Crystal  Case  Theory  Remark  Result
monolayer NbOBr₂ (NbOI₂ type)  uniform polarization reversal at fixed lattice, s is the path length over all atoms  r²SCAN+rVV10  not checked against measurements  energy relative to the start at s = 0.04 Å 3.0 meV per 8-atom cell; energy relative to the start at s = 0.08 Å 10.5 meV per 8-atom cell; energy relative to the start at s = 0.13 Å 16.3 meV per 8-atom cell; energy relative to the start at s = 0.2 Å 9.4 meV per 8-atom cell; energy relative to the start at s = 0.25 Å 7.1 meV per 8-atom cell
monolayer NbOCl₂ (NbOI₂ type)  at +1% biaxial strain, uniform polarization reversal at fixed lattice, s is the path length over all atoms  r²SCAN+rVV10  not checked against measurements  energy relative to the start at s = 0.04 Å 4.7 meV per 8-atom cell; energy relative to the start at s = 0.11 Å 29.0 meV per 8-atom cell; energy relative to the start at s = 0.17 Å 45.3 meV per 8-atom cell; energy relative to the start at s = 0.25 Å 21.0 meV per 8-atom cell; energy relative to the start at s = 0.33 Å 11.8 meV per 8-atom cell